When (111) cleavage through a layer of substitutional Zr on Al sites in Al (space group Fm-3m, No. 225) (3.63 Zr per nm² or 1 per 4 primitive cells of the plane, neutral cell, cut between atomic planes 2.30 Å apart) is calculated with PBEsol on rescaled r2SCAN geometries (remark: not checked against measurements), the relaxed W_sep (total for the two surfaces) is 2.15 J m⁻².
We ran r2SCAN meta-GGA on cleavage through a sheet of P on Cu sites in the (111) plane of Cu (space group Fm-3m) (4.52 P per nm² or 1 per 4 primitive cells of the plane, neutral cell, cut between atomic planes 2.06 Å apart) (remark: not checked against measurements) and found that its relaxed W_sep (total for the two surfaces) is 2.45 J m⁻².